Compound, Symmetry, Method, Result
Ti2Si, I4/mcm, HSE, density of states within about 0.4 eV of the Fermi energy 0.369 states/eV per atom
Ga6RuFe, "Pmn21, no. 31", r2SCAN+rVV10, computed band gap Eg 0.5 eV
Hg3S2Te, "R3m, no. 160", r²SCAN, formation energy per atom -0.2 eV per atom
HfZrSbP, R3m, GGA-PBEsol, elastic tensor component C33 212.0 GPa; elastic tensor component C44 117.2 GPa; Hill-averaged Poisson ratio 0.252; polycrystalline longitudinal sound velocity 5.135 km/s; transverse wave speed cT in a polycrystalline solid 2.957 km/s; Debye temperature from elastic wave velocities 358.2 K